DFT results

We ran DFT-PBEsol on CdZn3S4 (P3m1) and found that its hole mass (harmonic mean over directions) is 0.469 m_e.

We ran DFT-PBEsol on SrZrSi₂ (Amm2, no. 38) (+1% biaxial strain in the (001) plane) and found that its volume is 22.0 Å³ per atom.